| formula | space group | functional | elastic constant C11 [GPa] | elastic constant C12 [GPa] | elastic constant C13 [GPa] | elastic constant C22 [GPa] | elastic constant C23 [GPa] | elastic constant C33 [GPa] |
|---|---|---|---|---|---|---|---|---|
| Y2PdSn | P21/m, #11 | r²SCAN | 136 | 59.9 | 38.0 | 117 | 75.4 | 101 |